compound & symmetry & system & functional & result \\
\hline
lanthanum bismuth sulfide La3Bi2S & P-3m1 & (11-20) slab, 6.7 Å thick & r2SCAN & surface energy γ 0.92 J m⁻² \\
PbCdSe2 & R3m & neutral Pb vacancy, 28-atom cell & SCAN+rVV10 & computed widest DOS gap near the Fermi level E_F 1.512 eV; computed E_LUMO − E_HOMO 0.000 eV \\
silver thallium indium sulfide Ag2TlInS4 & I-4 & - & PET-MAD-S 1.6 (machine-learned potential) & VRH shear modulus G 11.43 GPa; VRH Young's modulus 32.02 GPa; highest Gamma-point phonon wavenumber of the calculated cell 302.5 cm-1; excess enthalpy over a mechanical mixture of I-42d AgInS2 and I-42d AgTlS2 0.479 meV atom⁻¹; Voigt-Reuss-Hill Poisson ratio ν_VRH 0.400; longitudinal wave speed c_L in a polycrystal 3.542 km s⁻¹ \\
InGaAsSb & P3m1 & - & r²SCANh & computed widest DOS gap near the Fermi level E_F 0.688 eV; computed E_LUMO − E_HOMO 0.688 eV \\
ThOI2 & R3m & - & TPSSh & computed widest DOS gap near the Fermi level E_F 2.125 eV; computed E_LUMO − E_HOMO 2.125 eV \\
BiSb2GaSe6 & Cm & - & BEEF-vdW & m_h* (harmonic average over directions) 0.439 m_0 \\
rubidium lithium tungsten oxide RbLiWO4 & I-4 & (100) slab, 14.4 Å thick & r2SCAN & ionization potential 7.20 eV \\
cobalt titanium silicide CoTi2Si2 & P4/mbm & - & r2SCAN & unit cell dimension a 5.897 Å; c-axis lattice parameter 3.909 Å; theoretical density 5.152 g cm⁻³; average nearest-neighbor distance 2.373 Å; shortest nearest-neighbor distance 2.269 Å \\